Simulation summary

tetragonal potassium gallium hydride [P4_2/nmc, tetragonal] / r²SCAN / m_e* (∥ ab) 0.46 mₑ / effective electron mass in the c direction 0.63 mₑ
orthorhombic FeWO3F2 [Cmcm, orthorhombic] / r2SCAN+U / electron effective mass along a 0.81 mₑ / m_e* along b 8.1 mₑ / effective electron mass in the c direction 9.6 mₑ
triclinic C9H7BrCuN3O2 [P-1, triclinic] / r2SCAN+rVV10 / electron m* at 25° relative to [1−10] 3.2 mₑ / electron m* at 36° relative to [110] 7.4 mₑ / electron m* at 30° relative to [101] 9.7 mₑ
K2Te2O7 [Imma] / r²SCAN / m_e* along b 0.46 mₑ / effective electron mass in the c direction 0.53 mₑ / electron effective mass along a 0.54 mₑ